First-principles data

* Si4O5N2 layer on the (001) surface of silicon, O atom (bonded to 2 Si at 1.60 to 1.61 Å with an angle of 164°; 3.5 Å from the defect's centre; 0.6 Å into the amorphous Si4O5N2 from the interface) at a Si dangling bond (backed by three Si, a model of the Pb1 centre) with added SH (charge 0; 0.4 Å into the Si from the interface) in a stack: HSE (remark: one small model of the interface) net charge on O from ground-state IAO population analysis -0.90 e
* SiO2 layer on the (001) surface of silicon, O atom (bonded to 2 Si at 1.60 to 1.73 Å with an angle of 137°; 3.7 Å from the defect's centre; 0.2 Å into the amorphous SiO2 from the interface) at a regular Si-Si bond with added H (charge -1; 0.3 Å into the amorphous SiO2 from the interface) in a stack: HSE (remark: one small model of the interface; the passivant doesn't stay bonded at the defect) net charge on O from ground-state IAO population analysis -0.95 e
* a-HfO2/a-In2O3 stack, O atom (bonded to 4 In at 2.16 to 2.27 Å; 2.8 Å from the defect's centre; 4.8 Å into the amorphous In2O3 from the interface) at an O vacancy with added 2 F (charge 0; 5.5 Å into the amorphous In2O3 from the interface) in a stack: HSE (remark: one small model of the interface; includes a wider rearrangement of the stack) net charge on O from ground-state IAO population analysis -0.79 e
* Al2O3 layer on the (001) surface of silicon, O atom (bonded to 3 Al at 1.80 to 1.90 Å; 1.4 Å from the defect's centre; 4.7 Å into the amorphous Al2O3 from the interface) at an O vacancy (charge +2; 4.3 Å into the amorphous Al2O3 from the interface) in a stack: HSE (remark: one small model of the interface; includes a wider rearrangement of the stack; an unsure alignment) net charge on O from ground-state IAO population analysis -0.88 e